Calculations on the reaction SiH2* → SiH* + H* (decomposition of an adsorbed fragment; the group's H moves to a surface Si atom that is bonded to its site) bridging neighbouring atoms of two dimers in one row (Si and Si) on otherwise uncovered Si(001)-2×1 surface, one C atom buried just below the reacting site (2.36 nm² cell) with r2SCAN+rVV10 (remark: a state with two lone dangling bonds may have a lower, spin-polarized form) yield a change in the calculated reaction energy on including ZPE of -0.02 eV.

With rev-vdW-DF2//r2SCAN+rVV10, we obtain for an inhibitor layer of (dimethylamino)trimethylsilane (bound by SiMe3(NMe2) → SiC5H14N* + ½ H2) on clean Cu(110) (1.08 nm² cell) (remark: r2SCAN+rVV10 missed its lab check on layers' densities and losses) a coverage-dependent reaction energy per added molecule (0 to 0.9 molecules per nm²) of -0.56 eV, a coverage-dependent reaction energy per added molecule (0.9 to 1.9 molecules per nm²) of -0.44 eV and a coverage-dependent reaction energy per added molecule (1.9 to 2.8 molecules per nm²) of 0.86 eV.

Calculations on fluorine interstitial (F_i) in a-In-Ga-Zn-O with In:Ga:Zn = 3:1:1 (at a site where it rests at charge -1 as a fluoride ion, with F bonded to In at 2.24 Å, In at 2.43 Å, In at 2.49 Å, Fermi level at the conduction band minimum, against ½F2) with DD-PBE0 (remark: a learned potential made the glass; not checked against measurements; one site in one model) yield a formation energy of the defect in the -1 charge state of -3.28 eV.

Calculations on the Si2H6 adsorbate on the Ni/Si-terminated NiSi(111) facet with r2SCAN+rVV10//rev-vdW-DF2 (remark: the same calculation in rev-vdW-DF2 missed its lab check on binding energies; some starts fell apart, so it may be short-lived) yield a harmonic Gibbs free energy of adsorption at 10 Pa and 200 °C of 0.62 eV, a harmonic Gibbs free energy of adsorption at 10 Pa and 300 °C of 0.87 eV and a harmonic Gibbs free energy of adsorption at 10 Pa and 400 °C of 1.12 eV.

Calculations on MoSi2 (C11b structure) with Mo replaced by W at the (112)[1-10] STGB (1.22 solute atoms per nm²) with r2SCAN + Landauer transport (remark: this method missed its lab check on pure metals' clean boundaries; the solute hardly binds there; the solute's site lies off the boundary plane; may not be converged; sensitive to the cell, as the crystal has few channels) yield a RA_doped − RA_clean of -0.2 fΩ m², a specific resistance of 14.7 fΩ m², an average probability of electron reflection of 65.6 % and an area-normalized Landauer conductance of 0.04468 ×10¹⁵ S/m².

Calculations on the aqueous oxidation of the Si-Si bond of SiH(OSiH3)2-SiH3 (a cluster model of silicon's native oxide) by peracetic acid (3 further explicit waters, etchant at 1 mol/L, multistep oxidation) with ωB97M-V/C-PCM//B3LYP-D4 (remark: this method missed its lab check) yield a Gibbs free energy barrier at 25 °C (largest rise from the reactants or any preceding minimum) of 91.8 kJ mol⁻¹ and a log10 of the reaction rate per bond in 1/s from the Eyring equation at 25 °C with 1 M etchant of -3.3.

With r2SCAN+rVV10, we obtain for the band of the C-C stretch of CH3 bonded to C (mixed with the wag of CH2 bonded to C and Si; one mode per cell) at the reacting site after the step O-H* + Si(nPr)Cl3 → O-Si(nPr)Cl2* + HCl on amorphous SiO2 with a surface OH density of 4.1 nm⁻² (1.5 nm² cell) (remark: such values missed their lab check in r2SCAN+rVV10; one small patch, and a learned potential made the glass; the product may have lower forms) an ω_harm of 1044 1/cm and a harmonic freq. (deuterated, H → D) of 862 1/cm.

Calculations on HF adsorbed on Mo(111) with RPBE//rev-vdW-DF2 (remark: the same calculation in rev-vdW-DF2 missed its lab check on binding energies) yield a harmonic Gibbs free energy of adsorption at 10 Pa and 200 °C of 0.71 eV, a harmonic Gibbs free energy of adsorption at 10 Pa and 300 °C of 0.92 eV and a harmonic Gibbs free energy of adsorption at 10 Pa and 400 °C of 1.12 eV.

With one-shot HSE06 on r2SCAN+rVV10 orbitals and geometries, we obtain for a free-standing (111) film of 8 cation layers cut from cubic (Fm-3m) HfO2 (bare, held to its symmetry) (remark: not checked against measurements; keeps its phase only while its symmetry is held; the k-mesh can miss a band edge) an EA (bulk band edge, mean of both faces) of 2.45 eV.

Calculations on tantalum heminitride (Ta2N) [P-3m1] with RPBE + Boltzmann transport (remark: the same calculation in r2SCAN missed its lab check) yield an a-axis phonon-limited resistivity at 673 K of 53.0 μΩ-cm, a c-axis phonon-limited resistivity at 673 K of 31.8 μΩ-cm and a direction-averaged phonon-limited resistivity at 673 K of 43.4 μΩ-cm.

Calculations on a Si atom (in C4H13N2Si; bonded to H and 2 N, and to N of the surface) of the adsorbed product of the step N-H* + SiH(NMe2)3 → N-SiH(NMe2)2* + HNMe2 on Si3N4(0001) (β phase, NH2: 6.0 nm⁻², NH: 6.0 nm⁻²) (coverage 0.67 per nm²) with r2SCAN ΔSCF on r2SCAN+rVV10 geometries (remark: its lab check passed, but had no case like this; the product may have lower forms) yield a binding energy Eb of the silicon 2p3/2 level with respect to the vacuum level of the surface without adsorbates (calibrated to one measured line) of 105.12 eV, a binding energy offset of the silicon 2p3/2 photoemission peak from the substrate's own peak of 0.45 eV, an initial-state component of the Si 2p3/2 binding energy shift with respect to the substrate line of 0.05 eV and a final-state contribution to the Si 2p3/2 core-level shift relative to the substrate peak of 0.40 eV.

With a collision-limit estimate on ωB97M-V//PBE0-D3(BJ), we obtain for the gas-phase reaction BiCl3 → BiCl2 + Cl (remark: not checked against measurements) a common logarithm of an upper bound on the high-pressure-limit rate constant in s⁻¹ at 200 °C of -15.6, a common logarithm of an upper bound on the high-pressure-limit rate constant in s⁻¹ at 300 °C of -9.9 and a common logarithm of an upper bound on the high-pressure-limit rate constant in s⁻¹ at 400 °C of -5.9.

With r2SCAN-D4//ωB97X-D3(BJ), we obtain for the gas-phase ion-pair formation e⁻ + RuI2(CO) → RuI2⁻ + CO⁺ + e⁻ (remark: not checked against measurements) a 0 K thermochemical limit for the reaction of 13.07 eV.

With DFT (r2SCAN), we obtain for a Zn atom (bonded to 4 O; 3.49 Å from the defect) at an O vacancy holding two H (charge 0; as two H on metals; the missing O was bonded to 1 In, 1 Ga and 2 Zn; nearest metals Ga at 1.8 Å, Zn at 1.8 Å, Zn at 2.5 Å, In at 2.9 Å and Zn at 3.5 Å) in amorphous multicomponent oxide with In, Ga and Zn cations in a mole ratio of 1:3:6 (remark: not checked against measurements; a learned potential made the glass; includes a lasting rearrangement of the glass; with the core hole its sign may differ) an initial-state Zn 1s core-level shift (CLS) from the mean Zn binding energy in the defect-free film of 0.01 eV and a ΔEB(Zn 1s, initial state) with respect to the same site in the defect-free cell of 0.09 eV.

Calculations on gaseous SnMe(SiH3) (name: methyl(silyl)tin) with ωB97M-V//ωB97X-D3(BJ) (remark: not checked against measurements) yield a first vertical ionization energy of 7.98 eV, an adiabatic ionisation potential (AIP) for forming the rearranged cation of 7.03 eV, an EA_v of 1.22 eV, an adiabatic electron affinity (AEA) of 1.35 eV and a first VDE of the corresponding monoanion of 1.41 eV.

With r2SCAN-D4//ωB97X-D3(BJ), we obtain for dissociative electron capture by gaseous CH3Br to give CH2Br + H⁻ (remark: not checked against measurements) a 0 K thermochemical limit for the reaction of 3.36 eV.